Simulation summary

| Formula | Symmetry | Case | experiment | Theory | Formation energy [eV/atom] |
|---|---|---|---|---|---|
| iridium tantalum oxide (IrTaO4) | I41md | - | - | r2SCAN meta-GGA | -2.06 |
| Li3VO4·8H2O | P1 | - | - | r2SCAN+rVV10 | -1.45 |
| Au0.254Rh0.746 | Fm-3m | random alloy | - | r2SCAN meta-GGA | 0.14 |
| cadmium chloride (CdCl2) | P-3m1 | - | CdCl2 (CdCl2 type, R-3m): formation enthalpy = -93.6 kcal/mol (298 K) | r2SCAN+rVV10 | -1.43 |
| P2Se2O9 | Cc | - | - | r2SCAN meta-GGA | -1.43 |
| Mo0.25Nb0.75Se2 | P63/mmc | random alloy | - | r2SCAN+rVV10 | -0.93 |
| Ba4Nb1.5Ta0.5O9 | P63/m | random alloy | - | r2SCAN meta-GGA | -3.17 |
| MoNbC | P-31m | random alloy | - | r2SCAN meta-GGA | -0.38 |
| Ge4Te3Se | R3m | - | - | r2SCAN+rVV10 | -0.07 |
| Ni3Si0.75Ga0.25 | Pm-3m | configurationally random alloy | - | r2SCAN meta-GGA | -0.40 |
| titanium chromium carbide (TiCrC2) | P63/mmc | - | - | r2SCAN meta-GGA | -0.43 |
| Cu2Cd0.75Mg0.25SiSe4 | Pmn21 | configurationally random alloy | - | r2SCAN meta-GGA | -0.52 |
| Mo0.5Cr0.5P4 | C2/c | configurationally random alloy | - | r2SCAN meta-GGA | -0.34 |
| ZnSn0.375Ge0.625P2 | I-42d | configurationally random alloy | - | r2SCAN meta-GGA | -0.28 |
| ZnSnSb1.792As0.208 | I-42d | configurationally random alloy | - | r2SCAN+rVV10 | -0.09 |
| ZrSnS4 | Pmn21 | - | - | r2SCAN+rVV10 | -1.09 |
| palladium rhodium selenide (PdRhSe4) | P2/m | - | - | r2SCAN+rVV10 | -0.41 |
| dicobalt arsenide (Co2As) | Amm2 | - | Co2As (phase not stated): formation enthalpy = -13.5 kcal/mol (298 K) | r2SCAN meta-GGA | 0.00 |
| iron tantalum telluride (Fe2TaTe3) | P21/m | - | - | r2SCAN+rVV10 | -0.23 |
| strontium copper oxide (Sr3Cu2O5) | Immm | - | - | r2SCAN meta-GGA | -2.16 |
| ordered SnSe0.75S0.25 | Pm | - | - | r2SCAN+rVV10 | -0.49 |
| CaTiF5 | C2/c | - | - | r2SCAN+U | -3.93 |
| GaSb0.111As0.889 | F-43m | random alloy | - | r2SCAN+rVV10 | -0.40 |
| Y0.25Zr0.75B2 | P6/mmm | configurationally random alloy | - | r2SCAN meta-GGA | -0.95 |